Calculated properties

Ni4 Pd3 Pt1 (I4/mmm) by DFT-r2SCAN -> log moment slope with log volume 0.82, hydrostatic bulk modulus 200 GPa
ScNiIrGa (I-4m2) by DFT-r2SCAN -> mean Bader charge (Sc) 1.56 e, mean Bader charge (Ni) -0.34 e, mean Bader charge (Ir) -1.52 e, mean Bader charge (Ga) 0.30 e
Ba8 Ni3 Si43 (R32) by DFT-r2SCAN -> field gradient Vzz (Ni) 1.19 ×10²¹ V/m², field gradient's asymmetry (Ni) 0.04, quadrupole coupling size (Ni) 4.68 MHz, highest NQR line (Ni) 2.34 MHz
ScTiCo2Sb2 (Pmn21) by DFT-r2SCAN -> electrons per atom (filled shells, Sc 3d) 1.9, band centre from the Fermi level (filled shells, Sc 3d) -1.76 eV, electrons per atom (filled shells, Ti 3d) 2.9, band centre from the Fermi level (filled shells, Ti 3d) -1.47 eV, electrons per atom (filled shells, Co 3d) 8.1, band centre from the Fermi level (filled shells, Co 3d) -1.18 eV
Ba1 Cu2 O8 V2 (P-1) by DFT-r2SCAN -> electron density of states mass 12 m_e, effective density of conduction states at 300 K 1e+21 per cm³, distance to the next conduction band of its spin 1.68 eV, hole mass 16 m_e, hole density of states mass 19 m_e, effective density of valence states at 300 K 2.1e+21 per cm³
Cr4 Mo1 Ti1 (F-43m) by DFT-r2SCAN -> interband ε2 (0.5 eV) 59, interband ε2 (0.75 eV) 37, interband ε2 (1 eV) 29, interband ε2 (1.25 eV) 38, interband ε2 (1.5 eV) 38, interband ε2 (2 eV) 53
Cr1 Cs1 F6 K2 (P2_1/c) by r2SCAN+U shifted to the HSE06 gap -> onset of direct absorption at 1 per μm 8.39 eV, computed onset above band gap 2.40 eV, onset of direct absorption at 10 per μm 8.62 eV, direct absorption at 589 nm 0.00 per μm, efficiency of an ideal solar cell 0.5 μm thick by direct absorption 0.0 %
ZrTi4Mn5 (P4/mmm) by DFT-r2SCAN -> interband ε2 (0.5 eV) 68, interband ε2 (0.75 eV) 58, interband ε2 (1 eV) 41, interband ε2 (1.25 eV) 25, interband ε2 (1.5 eV) 18, interband ε2 (2 eV) 13
Ga1 Nb2 Pd9 (P4/mmm) by DFT-r2SCAN -> reflectance (450 nm) 60 %, reflectance (550 nm) 64 %, reflectance (633 nm) 62 %, reflectance (650 nm) 62 %
HgMnBr3 (C2/m) by r2SCAN+SOC -> magnetic anisotropy constant 0.055 MJ/m³, magnetic anisotropy energy 0.048 meV per magnetic atom
MgMoO4 (magnesium molybdate) (C2/c) by r2SCAN+rVV10 -> bulk modulus 63 GPa
K3 Nd1 Se6 Y2 (C2/m) by r2SCAN+rVV10 -> distance to the next valence band 0.00 eV
Ge1 O12 Rb2 W3 (C2) by DFT-r2SCAN -> nearest neighbours (W–O) 1.80 Å, nearest neighbours (Ge–O) 1.87 Å, nearest neighbours (Rb–O) 2.91 Å
La2(C4O4)(SO4)2·4H2O (P21/c) by r2SCAN+rVV10 -> mean Bader basin volume (La) 17.5 Å³, mean Bader basin volume (H) 2.0 Å³, mean Bader basin volume (C) 7.2 Å³, mean Bader basin volume (S) 3.4 Å³, mean Bader basin volume (O) 15.7 Å³
As1 Se1 Zr1 (Immm) by DFT-r2SCAN -> quadrupole coupling size (As) 158 MHz, highest NQR line (As) 81.0 MHz, field gradient Vzz (Se) 0.92 ×10²¹ V/m², field gradient's asymmetry (Se) 0.67
Ni1 Pt1 Zr2 (P2_1/m) by DFT-r2SCAN -> volume 18 Å³/atom